Calculated properties

Task: estimate the LAK on r2SCAN geometries result for a Zn atom (bonded to 5 O; 3.39 Å from the defect) at an O vacancy holding one H (charge -1; as H on metal; the missing O was bonded to 1 In, 1 Ga and 1 Zn; nearest metals Ga at 1.5 Å, Zn at 1.9 Å, In at 2.0 Å, Zn at 3.4 Å and Zn at 3.7 Å) in amorphous In-Ga-Zn oxide (In:Ga:Zn = 2:1:2) (remark: such values missed their lab check; a learned potential made the glass; it may ionize in a larger cell; metals trap two of the electrons, and in HSE06 such forms are almost never as stable as charge +1; the sign means little, as η is near 1).
Answer: C_Q (e²qQ/h) of ⁶⁷Zn -15.7 MHz

Q: What does LAK on r2SCAN geometries give for a Zn atom (bonded to 4 O; 2.33 Å from the defect) at interstitial H (charge -1; as a hydroxyl; nearest metals Zn at 2.2 Å, Zn at 2.3 Å, Zn at 2.3 Å, Zn at 2.4 Å and Zn at 2.5 Å) in amorphous gallium zinc oxide with an atomic Ga:Zn ratio of 1:5 (remark: such values missed their lab check; a learned potential made the glass; it may ionize in a larger cell; metals trap two of the electrons, and in HSE06 such forms are almost never as stable as charge +1)?
A: The C_Q (e²qQ/h) of ⁶⁷Zn is 37.7 MHz.

Q: What does LAK on r2SCAN geometries give for a Zn atom (bonded to 4 O; 2.92 Å from the defect) at an O vacancy with two H 3.6 and 3.9 Å away (charge +2; as one H on metal and a hydroxyl; the missing O was bonded to 1 In and 3 Zn; the metals nearest to the vacant site are Zn at 1.7 Å, Zn at 2.2 Å, Zn at 2.2 Å, In at 2.5 Å and Zn at 3.0 Å) in amorphous In-Ga-Zn oxide (In:Ga:Zn = 2:1:3) (remark: such values missed their lab check; a learned potential made the glass)?
A: The C_Q (e²qQ/h) of ⁶⁷Zn is -18.1 MHz.

Q: What does LAK on r2SCAN geometries give for a Zn atom (bonded to 4 O at 1.92 to 2.03 Å) in amorphous indium zinc oxide with an atomic In:Zn ratio of 1:3 (defect-free, quenched sample 7) (remark: such values missed their lab check; a learned potential made the glass)?
A: The C_Q (e²qQ/h) of ⁶⁷Zn is 25.1 MHz.

Task: estimate the HSE06 on r2SCAN geometries result for a Zn atom (neighbours O at 1.90, 2.03 and 2.06 Å; H at 1.70 Å; nearest metal Zn at 2.83 Å; 1.7 Å from the defect) at two interstitial H from a split H2 (charge 0; as one H on metal and a hydroxyl; the metals nearest to either H are Zn at 1.7 Å, In at 2.1 Å, In at 2.6 Å, In at 2.8 Å and In at 2.9 Å) in amorphous indium zinc oxide with an atomic In:Zn ratio of 2:1 (remark: such values missed their lab check; a learned potential made the glass).
Answer: C_Q (e²qQ/h) of ⁶⁷Zn -22.9 MHz and electric-field-gradient (EFG) asymmetry η 0.33

Q: What does r2SCAN with semicore states give for a Zn atom (bonded to 4 O at 1.97 to 2.11 Å) in amorphous indium zinc oxide with an atomic In:Zn ratio of 1:2 (defect-free, quenched sample 5) (remark: such values missed their lab check; a learned potential made the glass)?
A: The C_Q (e²qQ/h) of ⁶⁷Zn is 16.0 MHz.

Q: What does r2SCAN give for a Zn atom (bonded to 4 O; 3.63 Å from the defect) at interstitial H (charge -1; as H on metal; nearest metals Zn at 1.6 Å, Zn at 1.7 Å, Zn at 2.9 Å, Zn at 3.2 Å and Zn at 3.2 Å) in amorphous In-Zn oxide (In:Zn = 1:5) (remark: such values missed their lab check; a learned potential made the glass; usually not the lowest form at this charge; includes a lasting rearrangement of the glass; the sign means little, as η is near 1)?
A: The C_Q (e²qQ/h) of ⁶⁷Zn is -13.4 MHz and the electric-field-gradient (EFG) asymmetry η is 0.93.

Q: What does r2SCAN with semicore states give for a Zn atom (bonded to 4 O at 1.91 to 2.31 Å) in amorphous gallium zinc oxide with an atomic Ga:Zn ratio of 1:1 (defect-free, quenched sample 3) (remark: such values missed their lab check; a learned potential made the glass)?
A: The C_Q (e²qQ/h) of ⁶⁷Zn is 37.2 MHz.

Q: What does LAK on r2SCAN geometries give for a Zn atom (bonded to 4 O; 3.54 Å from the defect) at interstitial H (charge -1; as a hydroxyl; nearest metals Zn at 2.3 Å, Zn at 2.4 Å, Zn at 2.6 Å, Zn at 2.7 Å and Ga at 3.0 Å) in amorphous gallium zinc oxide with an atomic Ga:Zn ratio of 1:2 (remark: such values missed their lab check; a learned potential made the glass; metals trap two of the electrons, and in HSE06 such forms are almost never as stable as charge +1; includes a lasting rearrangement of the glass)?
A: The C_Q (e²qQ/h) of ⁶⁷Zn is 23.5 MHz.

Q: What does r2SCAN with semicore states give for a Zn atom (bonded to 5 O at 1.97 to 2.10 Å) in amorphous In-Ga-Zn oxide (In:Ga:Zn = 1:4:1) (defect-free, quenched sample 7) (remark: such values missed their lab check; a learned potential made the glass)?
A: The C_Q (e²qQ/h) of ⁶⁷Zn is 11.8 MHz.

Task: estimate the r2SCAN result for a Zn atom (bonded to 4 O; 2.63 Å from the defect) at interstitial H (charge -1; as H on metal; nearest metals In at 1.8 Å, Ga at 2.2 Å, Zn at 2.6 Å, Zn at 2.7 Å and Ga at 2.9 Å) in amorphous In-Ga-Zn oxide (In:Ga:Zn = 5:1:6) (remark: such values missed their lab check; a learned potential made the glass; usually not the lowest form at this charge; the sign means little, as η is near 1).
Answer: C_Q (e²qQ/h) of ⁶⁷Zn -19.8 MHz and electric-field-gradient (EFG) asymmetry η 0.99

Task: estimate the HSE06 on r2SCAN geometries result for a Zn atom (bonded to 4 O; 2.02 Å from the defect) at an O vacancy holding one H (charge +1; as H on metal; the missing O was bonded to 1 Ga and 3 Zn; nearest metals Ga at 1.7 Å, Zn at 2.0 Å, Zn at 2.1 Å, Zn at 2.6 Å and Zn at 3.4 Å) in a-In–Ga–Zn–O with cation ratio In:Ga:Zn = 1:3:6 (remark: such values missed their lab check; a learned potential made the glass).
Answer: C_Q (e²qQ/h) of ⁶⁷Zn 33.7 MHz